{"compound": "Pt2SeSO8", "space_group": "Amm2", "method": "r2SCAN", "excess enthalpy over a mechanical mixture of Cmcm PtSeO4 and Cmcm PtSO4 [meV atom⁻¹]": 2.038}